Computed values

Crystal; Method; Remark; Result
NbN on nitride planes Al·Al·Al·Al·Ga·Al·Ga·Al·Ga·Al on GaN at −2.4% strain, In in channel plane 2; PBE; planes in order from the GaN; "sheet density 11.9 10¹²/cm²; mean barrier height 1.54 eV; least buckling of a nitride plane 0.61 Å; depth of the electron gas 3.84 Å; subband splitting 1.03 eV"
TiC/(AlN)_13/GaN stack with ε = −2.4% and In at channel plane 2; PBE; planes in order from the GaN; "sheet density 16.9 10¹²/cm²; mean barrier height 2.41 eV; least buckling of a nitride plane 0.61 Å; depth of the electron gas 3.81 Å; subband splitting 1.04 eV"
TiN on nitride planes Al·Al·Al·Al·Al·Al·Al·Al·Al·Al·Al·Al·Al on GaN at +0% strain, In in channel plane 4; LDA; planes in order from the GaN; "sheet density 31.9 10¹²/cm²; mean barrier height 1.95 eV; least buckling of a nitride plane 0.54 Å; depth of the electron gas 7.35 Å; subband splitting 1.01 eV"
HfN/AlN/GaN heterostructure under +0% strain with an 11-monolayer barrier and In in channel monolayer 2; LDA; planes in order from the GaN; "sheet density 52.5 10¹²/cm²; least buckling of a nitride plane 0.53 Å; depth of the electron gas 3.28 Å; subband splitting 0.917 eV"